Calculated properties

Within DFT (PBEsol), the (10-10) surface of Ca2Pd6Sb3 (P-62m) (19.7 Å film) is found to have a calculated band gap of 0.00 eV.
Ti2Nb2In (C2/m, no. 12) was studied in DFT (PBEsol), where its formation energy equals -0.07 eV atom⁻¹.